{"formula": "stishovite (silica)", "sg": "P4_2/mnm", "case": "neutral O interstitial, 48-atom cell, O-rich", "xc": "MACE-MPA-0+D3(BJ) (machine-learned potential)", "energy of formation [eV]": 5.20}